La₄P₃Se (space group No. 221) | PBEsol | ρ(300 K) for 8 nm × 8 nm wire: 48.9 μΩ cm
NiPdSi (space group No. 189) | PBEsol | ρ(300 K) for 8 nm × 8 nm wire: 35.5 μΩ cm
LiSrAuBiAs (space group No. 129) | PBEsol | ρ(300 K) for 8 nm × 8 nm wire: 47.6 μΩ cm
Sc₂RuPt (space group No. 225) | PBEsol | ρ(300 K) for 8 nm × 8 nm wire: 23.9 μΩ cm
RhPt₃Al₃Si (space group No. 146) | PBEsol | ρ(300 K) for 8 nm × 8 nm wire: 88.9 μΩ cm
Th3CdN (space group Pm-3m) | PBEsol | ρ(300 K) for 8 nm × 8 nm wire: 25.1 μΩ cm
LiMg₃In₂ (space group No. 189) | PBEsol | ρ(300 K) for 8 nm × 8 nm wire: 26.3 μΩ cm
IrCuBe₂ (space group No. 225) | PBEsol | ρ(300 K) for 8 nm × 8 nm wire: 16.9 μΩ cm
Ca2LaN2 (space group P-3m1) | PBEsol | ρ(300 K) for 8 nm × 8 nm wire: 41.2 μΩ cm
Th₂CPo (space group No. 166) | PBEsol | ρ(300 K) for 8 nm × 8 nm wire: 70.8 μΩ cm
Mg₃CuIn₂ (space group No. 123) | PBEsol | ρ(300 K) for 8 nm × 8 nm wire: 11.8 μΩ cm
TcRh₂ (space group No. 164) | PBEsol | ρ(300 K) for 8 nm × 8 nm wire: 11.1 μΩ cm
Pd₂CuIn (space group No. 123) | PBEsol | ρ(300 K) for 8 nm × 8 nm wire: 20.2 μΩ cm
Lu₂PS (space group No. 166) | PBEsol | ρ(300 K) for 8 nm × 8 nm wire: 32.4 μΩ cm
SrTl₃ (space group No. 194) | PBEsol | ρ(300 K) for 8 nm × 8 nm wire: 44.4 μΩ cm
Li₆TlSb (space group No. 166) | PBEsol | ρ(300 K) for 8 nm × 8 nm wire: 41.9 μΩ cm
CaZn (space group No. 63) | PBEsol | ρ(300 K) for 8 nm × 8 nm wire: 18.0 μΩ cm | ρ_ph(300 K) × density: 62.3 μΩ cm g/cm³